Simulation summary

MACE-MPA-0 (machine-learned potential) gives Ca2Co3Zn (space group R-3m) an atomic volume of 16.5 Å³ per atom.